Calculated properties

Task: estimate the PBE0-D3(BJ) result for gaseous YF2.
Answer: Y-F bond length (central atom to ligand) 1.958 angstrom, IAO atomic charge at the Y centre 1.07 e and Bader charge of the central Y atom 1.56 e